First-principles data

## ordered In0.5Ga0.5AlO3 [C2/c]
G₀W₀@r²SCAN results
calculated band gap by G0W0: 4.60 eV

## Ga7Re(BF4)8 [P1]
HSEsol results
energy of formation: -2.47 eV/atom

## Mg2Ga2Se5 [P-3m1], neutral Se vacancy
r2SCAN meta-GGA results
change of the net moment by a vacancy: 0.00 μB

## ZrGeTe3 [Pnma]
r²SCAN+rVV10 results
shear modulus: 14 GPa
Young's modulus: 35 GPa

## RuNbO4 [Cmmm], (010) face
r²SCAN+rVV10 results
work function: 4.79 eV

## SrCu2Sn2 [C2/m], (310) face
r²SCAN+rVV10 results
work function: 3.67 eV

## Zn2SiO4-III, (100) face
r2SCAN meta-GGA results
surface energy: 0.96 J/m2

## La2NiSnO6 [P21/c]
r2SCAN meta-GGA results
net moment: 0.00 μB/atom

## KP3O8 [P-3]
r2SCAN meta-GGA results
energy of formation: -2.25 eV/atom

## TaRu7 [P-6m2]
DFT (PBEsol) results
energy of formation: -0.08 eV/atom

## AgCuZnSnTe4 [I-4], (123) face
r²SCAN+rVV10 results
remark: may be polar
surface energy: 0.50 J/m2

## ordered W0.875Mo0.125 [R-3m], dilute Sb dopant
r2SCAN meta-GGA results
heat of solution of Sb: 1.88 eV
heat of solution of Sb at saturation: 1.88 eV
change of volume by one atom of Sb: 3.5 Å³